DFT results

We ran DFT-r2SCAN on Pt2InS3 [P-3m1] and found that its imaginary part of the dielectric constant due to interband transitions at 0.5 eV is 46, its imaginary part of the dielectric constant due to interband transitions at 0.75 eV is 44, its imaginary part of the dielectric constant due to interband transitions at 1 eV is 29, its imaginary part of the dielectric constant due to interband transitions at 1.25 eV is 17, its imaginary part of the dielectric constant due to interband transitions at 1.5 eV is 12 and its imaginary part of the dielectric constant due to interband transitions at 2 eV is 8.1. We ran r2SCAN+rVV10 on Ba2As [Cmc2_1] and found that its nearest-neighbour Ba–As distance is 3.29 Å. When Zn2Ni6CN [P4/mmm] is calculated with DFT-r2SCAN, the Re εr at 633 nm wavelength is 1.5 and the imaginary relative permittivity (2nk) at 633 nm is 14. We ran r2SCAN+rVV10 on Bi4Au3AgSr2 [P-4m2] and found that its volume-normalized absorption cross section of a small nanosphere in water (400–700 nm) is 15 μm²/μm³ and its volume-normalized absorption cross section of a small nanosphere in water (700–1350 nm) is 5.7 μm²/μm³. We ran DFT-r2SCAN on Sn2Pt2VSc [Pmn2_1] and found that its atomic volume is 20.3 Å³/atom. We ran DFT-r2SCAN on Mn4ScP2 [P4_2/mnm] and found that its volume-normalized absorption cross section of a small nanosphere in water (400–700 nm) is 14 μm²/μm³ and its volume-normalized absorption cross section of a small nanosphere in water (700–1350 nm) is 4.7 μm²/μm³. When Zn2Ba2GeSi [P4mm] is calculated with DFT-r2SCAN, the dip position in the reflection spectrum is 440 nm and the reflectance at the dip is 49 %. When C11H11BrO2S [P-1] is calculated with DFT-HSE06, the theoretical band-gap energy is 4.75 eV. When IrRbCsF6 [P312] is calculated with DFT-r2SCAN, the main component Vzz of the EFG tensor at Cs is 0.28 ×10²¹ V/m², the EFG asymmetry (Cs) is 0.00, the Cs NQCC (absolute value) is 0.023 MHz, the max. NQR freq. (Cs) is 0.005 MHz, the main component Vzz of the EFG tensor at Rb is 6.39 ×10²¹ V/m² and the EFG asymmetry (Rb) is 0.00. When MoSnO2 [P2/c] is calculated with r2SCAN+U, the Drude plasma frequency is 5.70 eV, the √⟨v_F²⟩ is 12.9 ×10⁵ m/s, the resistivity–mean free path product (ρλ) is 19.6 ×10⁻¹⁶ Ω m², the plasma frequency along the direction where it is lowest is 0.45 eV, the highest plasma frequency ωp in any direction is 7.07 eV and the best-axis ρλ is 12.8 ×10⁻¹⁶ Ω m². We ran DFT-r2SCAN on Cr2SrBaO8 [R-3] and found that its me* (DOS) is 18 m₀, its conduction-band effective DOS at 300 K is 1.8e+21 cm⁻³, its spacing of the two lowest CBs is 0.00 eV, its hole effective mass mh* is 5.1 m₀, its hole DOS effective mass is 11 m₀ and its effective density of states for holes at T = 300 K is 9.4e+20 cm⁻³. When MnZr2Mg [P4/mmm] is calculated with DFT-r2SCAN, the Zr local moment is -0.50 μB and the Mn local moment is 3.68 μB. We ran r2SCAN+U on Ni2ScAsO6 [R3] and found that its net spin moment is 0.00 μB per atom. When PuInK2Cl6 [P2_1/c] is calculated with r2SCAN+rVV10 shifted to the HSE06 gap, the refractive index at 589 nm nearly normal to the ab plane is 1.74, the refractive index at 589 nm for light polarized at 6° to a is 1.76 and the RI at 589 nm (along b) is 1.76. We ran r2SCAN+rVV10 on C10H26Cl2N6NiO8 [P-1] and found that its CBM effective mass is 4.10 m₀. We ran r2SCAN+U on LiMn(PO4)F [P-1] and found that its theoretical smallest direct gap is 1.54 eV. When Sn3Co2Se3 [R-3] is calculated with DFT-HSE06, the theoretical smallest direct gap is 1.13 eV, the theoretical fundamental gap including spin–orbit effects is 0.93 eV and the theoretical smallest direct gap including spin–orbit coupling (SOC) is 1.13 eV. When Co2Ni5Cu2 [C2/m] is calculated with DFT-r2SCAN, the avg. Bader vol. (Co) is 10.4 Å^3, the avg. Bader vol. (Ni) is 10.9 Å^3 and the avg. Bader vol. (Cu) is 10.8 Å^3. We ran r2SCAN+U on Sc2Cu2Ra4O9 [Fmmm] and found that its number of electrons in occupied 3d states per Cu atom is 9.3, its occupied Cu 3d band centre relative to the VBM is -3.70 eV, its number of electrons in occupied 3d states per Sc atom is 1.3, its occupied Sc 3d band centre relative to the VBM is -2.11 eV, its number of electrons in occupied 2p states per O atom is 5.2 and its occupied O 2p band centre relative to the VBM is -1.69 eV. When SrFeAs2O8 [C2/m] is calculated with r2SCAN+U shifted to the HSE06 gap, the theoretical absorption edge offset above Eg is 0.04 eV, the photon energy at which the direct absorption coefficient reaches 10 μm⁻¹ is 2.19 eV, the optical absorption coefficient for vertical transitions at a wavelength of 589 nm is 6.2 per μm and the ideal solar cell efficiency η (thickness L = 0.5 μm, direct absorption) is 28.1 %. When PdRhTi2 [P4/mmm] is calculated with DFT-r2SCAN, the reflectivity at 450 nm is 49 %, the reflectivity at 550 nm is 50 %, the reflectivity at 633 nm is 55 % and the reflectivity at 650 nm is 57 %. We ran r2SCAN+U on FeAsO4 [I-4] and found that its number of electrons in occupied 3d states per Fe atom is 5.7, its occupied Fe 3d band centre relative to the VBM is -4.85 eV, its number of electrons in occupied 4s states per As atom is 0.5, its occupied As 4s band centre relative to the VBM is -8.49 eV, its number of electrons in occupied 4p states per As atom is 1.1 and its occupied As 4p band centre relative to the VBM is -4.39 eV. When Mg3Ga [I4/mmm] is calculated with DFT-r2SCAN, the reflectivity at 450 nm is 84 %, the reflectivity at 550 nm is 86 %, the reflectivity at 633 nm is 86 % and the reflectivity at 650 nm is 86 %. When AgS2Cl [C2/m] is calculated with r2SCAN+rVV10, the hole DOS effective mass is 0.64 m₀, the effective density of states for holes at T = 300 K is 1.3e+19 cm⁻³ and the energy offset between the first and second valence bands is 0.26 eV. When V2ZrCaO8 [I-4m2] is calculated with r2SCAN shifted to the HSE06 gap, the RI (long-wavelength limit) is 2.11, the optical dielectric constant is 4.46, the real part of the complex refractive index at 589 nm is 2.17, the double refraction at long wavelengths is 0.187, the 589 nm birefringence is 0.203 and the νd is 24. We ran r2SCAN+rVV10 on RuHgBr2F4 [C2/m] and found that its nearest-neighbour Ru–F distance is 1.91 Å, its nearest-neighbour Ru–Br distance is 2.48 Å and its nearest-neighbour Hg–Br distance is 2.49 Å. We ran DFT-r2SCAN on TaFe [R-3m] and found that its distance between nearest iron atoms is 2.42 Å, its nearest-neighbour Ta–Fe distance is 2.58 Å and its distance between nearest tantalum atoms is 2.59 Å. When Hf3TaB4 [Pm] is calculated with DFT-r2SCAN, the Hf 5d PDOS at EF (states/eV/Hf atom) is 0.55, the Ta 5d PDOS at EF (states/eV/Ta atom) is 0.64 and the B 2p PDOS at EF (states/eV/B atom) is 0.083. We ran DFT-r2SCAN on Ir6CoMn [P4/mmm] and found that its Mn 3d PDOS at EF (states/eV/Mn atom) is 0.55, its Co 3d PDOS at EF (states/eV/Co atom) is 0.77 and its Ir 5d PDOS at EF (states/eV/Ir atom) is 0.80. We ran DFT-r2SCAN on Ga2Pd8P [C2/m] and found that its ρ × λ (worst axis) is 30.0 ×10⁻¹⁶ Ω m². We ran r2SCAN+U on Ir4NiCa15O24 [P2] and found that its G is 46.1 GPa, its modulus of elasticity in tension is 123 GPa, its transverse contraction ratio is 0.33, its D_calc is 5.45 g/cm3, its bulk modulus under hydrostatic loading is 119 GPa and its universal anisotropy is 1.7. We ran r2SCAN+U on Co2CuO4 [I4_1/amd] and found that its largest magnetic moment from the spin density integrated over an atomic sphere is 0.67 μB.